DFT results

ωB97M-V//r2SCAN+rVV10 run on α-cristobalite SiO2(101) surface with a single-silanol density of 4.9 nm⁻², reaction O-Zr(C5H5)(NMe2)2* + NH3 → O-Zr(C5H5)(NH2)(NMe2)* + HNMe2 (co-reactant's ligand exchange; following O-H* + ZrCp(NMe2)3 → O-Zr(C5H5)(NMe2)2* + HNMe2; the grafted Zr is bonded to one O of the surface), 1.63 nm² cell (remark: r2SCAN+rVV10 missed its lab check on barriers; a barrierless path may exist; a higher saddle may lie on the way; a lower path may exist; other bonds change too) finished: reverse reaction barrier, largest minimum-to-saddle-point rise = 0.41 eV
r2SCAN+rVV10 run on H/Ge(110) at a coverage of one H on every top-layer Ge atom, etch step (*Ge)(*GeH)2GeF + HF(g) + NH3(g) → (*GeH)2GeF2 + *GeH + NH3(g) (HF breaking the Ge-Ge back bond, with NH3 as the proton's relay), 1.36 nm² cell (remark: this method missed its lab check on barriers; a higher saddle may lie on the way; a lower path may exist; the saddle covers only a later part of the step; the saddle covers only part of the step) finished: reverse activation energy relative to the adsorbed products = 0.87 eV
rev-vdW-DF2//r2SCAN+rVV10 run on H-terminated Si(100)-(2×1) (one H per dimer atom), etch step (*Si)SiI3 → *SiI + SiI2(g) (SiI2 leaving; once the site has reacted with 2 HI), 1.18 nm² cell (remark: r2SCAN+rVV10 missed its lab check on barriers; may include the relief of strain in an etched pit) finished: reverse activation energy relative to the adsorbed products = 0.32 eV